Relaxed structures from a DFT study of Al on Zr's site next to Ta on Zr's site in ZrO2 (P21/c)

They can include metastable forms, forms that only their symmetry keeps from distorting, and reference structures, such as a clean host or a free molecule. Many lattices were held, and may come from another functional. Learned potentials proposed many of the starting structures, and made any amorphous part.

A supercell with the defect (1 Al, 96 O, 1 Ta and 46 Zr atoms, charge +1, net moment 1 μB), relaxed in HSE06:
144
Lattice="-4.2917 -10.4497 -5.2508 4.2917 -10.4497 5.2508 -11.1685 5.2249 5.2802" pbc="T T T"
Al -3.367 -10.45 -3.411
O -4.832 -9.215 -2.888
O -4.421 -11.776 -2.489
O -4.5 -6.609 -2.499
O -2.591 -4.305 -1.857
O -2.615 -14.772 -1.838
O -2.634 -9.61 -1.843
O -7.739 -9.521 -1.846
Zr -6.048 -10.664 -1.533
Zr -6.056 -5.471 -1.519
Zr -3.807 -13.291 -1.08
Zr -8.969 -8.06 -1.082
Zr -3.785 -8.091 -1.139
O -2.138 -17.359 -0.782
O -2.086 -12.181 -0.771
O -7.255 -12.143 -0.762
O -12.416 -6.926 -0.754
O -7.273 -6.925 -0.758
O -2.1 -6.939 -0.787
O -0.413 -19.523 -0.395
O -5.364 -9.166 -0.168
O -5.372 -14.413 -0.108
O -0.22 -14.431 -0.122
O -10.536 -9.17 -0.107
O -0.23 -9.179 -0.126
O -10.563 -3.944 -0.095
O -5.358 -3.941 -0.133
O -0.226 -3.9 -0.132
O -4.922 -11.718 0.139
O -10.087 -6.483 0.147
O -4.927 -6.483 0.134
O -3.035 -13.977 0.803
O -8.187 -8.757 0.796
O -3.036 -8.745 0.784
O -8.205 -3.519 0.796
O -3.011 -3.481 0.755
O -13.515 -3.723 0.871
Zr -1.316 -18.136 1.091
Zr -6.487 -12.841 1.118
Zr -1.336 -12.848 1.114
Zr -11.679 -7.58 1.141
Zr -6.481 -7.608 1.111
Zr -1.34 -7.613 1.104
Zr -11.597 -2.374 1.137
Zr -6.495 -2.386 1.112
Zr -1.291 -2.328 1.115
Zr -4.225 -15.475 1.538
Zr 0.899 -15.475 1.518
Zr -9.404 -10.214 1.534
Zr -4.236 -10.225 1.527
Zr 0.913 -10.237 1.525
Zr -9.394 -5.008 1.545
Zr -4.226 -4.978 1.514
Zr 0.897 -4.992 1.529
Zr -4.248 0.221 1.537
O -2.535 -6.118 1.838
O -2.529 -16.613 1.851
O -7.718 -11.383 1.884
O -2.53 -11.354 1.85
O -12.913 -6.119 1.872
O -7.703 -6.142 1.869
O -7.695 -0.896 1.855
O -2.546 -0.926 1.868
O -5.807 -14.344 2.52
O -0.638 -14.348 2.508
O -10.967 -9.105 2.523
O -5.807 -9.118 2.497
O -0.614 -9.108 2.512
O -10.97 -3.872 2.523
O -5.806 -3.88 2.495
O -0.654 -3.851 2.509
O -5.806 1.339 2.517
O -5.366 -17.02 2.763
O -10.538 -11.819 2.752
O -5.368 -11.798 2.774
O -0.192 -11.797 2.76
O -10.538 -6.562 2.773
O -5.362 -6.564 2.776
O -0.211 -6.558 2.753
O -10.517 -1.332 2.762
O -5.361 -1.336 2.762
O -3.468 -14.781 3.423
O -8.639 -9.557 3.437
O 1.725 -9.594 3.43
O -3.466 -9.536 3.416
O -8.635 -4.321 3.433
O -3.466 -4.3 3.403
O -8.636 0.924 3.435
O -8.649 -14.762 3.469
Zr -6.923 -15.894 3.748
Zr -1.768 -10.672 3.738
Zr -6.926 -5.448 3.746
Zr -1.775 -5.441 3.733
Zr -6.922 -0.212 3.744
Zr -12.097 -10.678 3.751
Zr -6.952 -10.698 3.751
Zr -12.083 -5.451 3.758
Zr -12.077 -0.217 3.761
Zr -9.905 -13.291 4.104
Zr -4.668 -13.298 4.155
Zr 0.482 -13.287 4.15
Zr -9.84 -8.066 4.174
Zr -4.679 -8.066 4.157
Zr 0.481 -8.052 4.163
Zr -9.836 -2.836 4.173
Zr -4.668 -2.825 4.153
Zr -9.812 2.405 4.19
O 2.252 -12.064 4.438
O -8.163 -12.202 4.548
O -2.973 -12.157 4.475
O -8.142 -6.924 4.511
O -2.984 -6.914 4.485
O -8.135 -1.705 4.477
O -6.243 -9.188 5.135
O -1.094 -9.179 5.135
O -6.231 -3.95 5.118
O -10.923 -11.764 5.405
O -5.805 -11.727 5.408
O -0.627 -11.719 5.38
O -10.924 -6.506 5.42
O -5.806 -6.503 5.437
O -0.634 -6.511 5.38
O -5.796 -1.262 5.384
O -10.951 -1.244 5.397
O -10.993 4.195 5.484
O 1.243 -8.757 6.029
O -3.905 -8.738 6.047
O -9.058 -8.759 6.066
O -9.072 -3.514 6.061
O -3.905 -3.525 6.052
O -9.083 1.734 6.071
Zr -7.37 -2.387 6.347
Zr -7.377 -7.616 6.389
Zr -2.201 -7.613 6.364
Zr -5.099 -10.209 6.79
Zr -5.1 -5.001 6.779
O -8.594 -11.44 7.139
O -3.424 -6.142 7.131
O -8.564 -0.894 7.102
O -8.514 -6.089 7.182
O -6.697 -3.935 7.72
O -6.665 -9.089 7.767
O -6.292 -6.512 8.135
Ta -7.778 -5.411 9.048
